Formula; Method; Remark; Computed E_g (insulator) [eV]
GaN channel with an a-Si0.9B0.1O1.42N0.35 dielectric; dielectric-dependent PBE0; a learned potential made the glass; 7.798
GaN channel with an a-Y0.8Nb0.2O1.7 dielectric; dielectric-dependent PBE0; a learned potential made the glass; 5.603